First-principles data

Crystal	Symmetry	Case	Theory	Result	measured
Mg	Fm-3m	-	PET-OMat-S (machine-learned potential)	longitudinal speed of sound in a polycrystal 4.972 km/s; transverse speed of sound in a polycrystal 2.617 km/s; elastic Debye temperature 307.0 K	Mg (hcp, P63/mmc): longitudinal speed of sound = 5797 m/s (polycrystal), transverse speed of sound = 3153 m/s, or 3.153 km/s (polycrystal); Mg (phase not stated): Debye temperature = 400 K (low temperature limit)
SrHfAs<sub>6</sub>	Cm, monoclinic	-	PET-MAD-S 1.6 (machine-learned potential)	lowest optical phonon at the zone centre (negative if imaginary) 50.84 cm⁻¹	-
BaAu<sub>5</sub>	P6/mmm, hexagonal	-	DFT (r2SCAN)	density of states within about 0.2 eV of the Fermi level 0.457 states/eV per atom	-
Re1 S3 Te1 W1	P3m1, #156	on the lattice of VReS3Te	PBE+D3(BJ)	mean distance to the nearest neighbour 2.452 Å; mean distance from the W site to its 3 nearest neighbours 2.416 Å	-
SrZrO<sub>3</sub>	Imma, orthorhombic	-	AM05	mean electron effective mass 0.61 electron masses	-
HfS<sub>2</sub>O<sub>6</sub>	Pa-3, cubic	-	DFT (PBE)	formation energy -1.92 eV per atom	-
CoCuSbP	P3m1, trigonal	-	DFT (PBE)	volume 16.0 Å³ per atom	-
BiPTa<sub>2</sub>O<sub>4</sub>S<sub>4</sub>	Cm, monoclinic	-	DFT (PBE)	mean electron effective mass 0.88 electron masses	-
rhombohedral Al<sub>4</sub>C<sub>3</sub>	-	(11-20) biaxial strain, ε = +3%	mBJ	calculated smallest direct gap 2.423 eV	-
InAlPSb	Pmm2, orthorhombic	-	GW (G0W0 from PBE)	calculated band gap 0.73 eV	-
In<sub>2</sub>Al<sub>2</sub>P<sub>3</sub>As	Pm, monoclinic	-	DFT (PBEsol)	bulk modulus 72 GPa	-
ZrTiSn2S8	P2/m	-	PBE+D3(BJ)	lattice constant a 6.328 Å; lattice constant b 3.585 Å; lattice constant c 11.30 Å; density 4.102 g/cm³; mean distance to the nearest neighbour 2.512 Å; β of the conventional cell 91.60 °	-